Computed values

We ran r2SCAN ΔSCF on r2SCAN+rVV10 geometries on a surface Ga atom (bonded to 4 O, and to O of the adsorbate; 1.9 Å below the adsorbate-free surface's top heavy atom) beside the adsorbed product of the step OH* + MeOH → OMe* + H2O on hydroxylated β-Ga2O3(010) surface with 5.8 terminal and 5.8 bridging OH groups per nm² (coverage 0.73 per nm²) (remark: its lab check passed, but had no case like this; its calibration, in a metal, may not carry over; the product may have lower forms) and found that its binding energy E_b of the gallium 2p3/2 level with respect to the vacuum level of the surface without adsorbates (calibrated to one measured line) is 1122.55 eV. When a surface Ga atom (bonded to 3 N, and to Pt of the adsorbate; level with the adsorbate-free surface's top heavy atom) beside reacted Pt(MeCp)Me3 (split into C8H13Pt (on Ga and N) and CH3 (on Ga)) on bare GaN(10-10) (coverage 1.01 per nm²) is calculated with r2SCAN ΔSCF on r2SCAN+rVV10 geometries (remark: its lab check passed, but had no case like this; its calibration, in a metal, may not carry over; other products may be lower), the binding energy E_b of the gallium 2p3/2 level with respect to the vacuum level of the surface without adsorbates (calibrated to one measured line) is 1121.53 eV.